DFT results

Crystal  Symmetry  Theory  Length of lattice vector a [Å]  Lattice constant c [Å]  Calculated density [g/cm^3]  Average nearest-neighbor distance [Å]  Shortest center-to-vertex distance in the Se coordination polyhedron [Å]  Longest Se–neighbour distance in the first coordination sphere [Å]
GeSb2Se4  I-4m2  PBE  5.732  11.33  5.639  2.835  2.806  2.866